At the HSE06 level, triclinic Cu3NiV4O14 (space group P1, no. 1) shows a magnetic moment of 0.23 μB per atom.

According to AM05, the (11-20) surface of CoPdNi4 (space group P3m1) (5.1 Å film) has a magnetic moment of 0.82 μB per atom.

At the r²SCAN level, cubic Mn4C (space group Pm-3m, no. 221) shows a magnetic moment of 2.47 μB per atom.

At the OFR2 level, orthorhombic Sr2Co3O5 (space group Immm, no. 71) shows a magnetic moment of 0.70 μB per atom.

According to PBEsol, the (10-10) facet of trigonal Sc2MnRh3 (space group P-3m1, no. 164) (d_slab = 11.5 Å) has a magnetic moment of 0.74 μB per atom.

At the r²SCAN level, the (010) facet of monoclinic FeCoPt2 (space group Cm, no. 8) (d_slab = 4.0 Å) shows a magnetic moment of 1.59 μB per atom.

At the PBEsol level, the (110) facet of tetragonal Cr8Co (space group I4/mmm, no. 139) (d_slab = 11.9 Å) (remark: doubtful) shows a magnetic moment of 0.28 μB per atom.

According to GAM, the (10-10) surface of UAu2 (space group P6/mmm) (16.6 Å film) (remark: not the ground state) has a magnetic moment of 1.19 μB per atom.